Computed values

[rev-vdW-DF2] ZrTiSi4 (P-1), (010) surface, 15.1 Å film (remark: doubtful: it includes the strain energy of another functional's geometry): surface energy σ = 1.86 J m-2
[LDA] B4NP2As (Cm), (010) surface, 6.1 Å film (remark: doubtful: it includes the strain energy of another functional's geometry): surface energy σ = 0.80 J m-2
[SevenNet-l3i5 (machine-learned potential)] AgCu2PSe4 (I-42m), (100) surface plane, t_film = 5.7 Å: surface energy σ = 0.26 J m-2
[HSE03] Y4CuZn2Ga (R-3m), (11-20) surface plane, t_film = 12.4 Å (remark: doubtful: it includes the strain energy of another functional's geometry): surface energy σ = 1.10 J m-2
[HSE06] ScHfNi (Pnma), (001) surface, 3.8 Å film (remark: doubtful: it includes the strain energy of another functional's geometry): surface energy σ = 1.69 J m-2
[r²SCAN] VGe2 (I4/mmm), (100) surface plane, t_film = 8.1 Å (remark: doubtful): surface energy σ = 1.66 J m-2
[HSE06] Hf2AlSi2 (Immm), (100) surface plane, t_film = 5.7 Å (remark: doubtful: it includes the strain energy of another functional's geometry): surface energy σ = 1.96 J m-2
[r2SCAN+D3(BJ)] ZnVO3 (Pnma), (100) surface, 7.7 Å film: surface energy σ = 1.24 J m-2
[r²SCAN] YPd4Sb2 (P4_2/mnm), (001) surface plane, t_film = 8.6 Å: surface energy σ = 1.20 J m-2
[r²SCAN] BaSrAu4 (Immm), (100) surface plane, t_film = 9.5 Å: surface energy σ = 0.75 J m-2
[PBEsol] Co2NiAg (P4mm), (110) surface plane, t_film = 7.3 Å: surface energy σ = 1.91 J m-2
[HSE06] SrMn2F6 (C2/m), (010) surface plane, t_film = 8.1 Å (remark: not the ground state): surface energy σ = 0.40 J m-2
[r2SCAN+rVV10] TiRh2Al (I4/mmm), (100) surface plane, t_film = 6.2 Å: surface energy σ = 2.63 J m-2
[HSE06] Ta6CrRu (I4/mmm), (100) surface plane, t_film = 6.7 Å (remark: doubtful: it includes the strain energy of another functional's geometry): surface energy σ = 3.12 J m-2
[LDA (VWN)] MgIn6Sn2 (P-3m1), (0001) surface plane, t_film = 9.9 Å (remark: doubtful: it includes the strain energy of another functional's geometry): surface energy σ = 0.56 J m-2
[PBEsol] Np2Rh2In (P4/mbm), (100) surface, 3.7 Å film: surface energy σ = 1.60 J m-2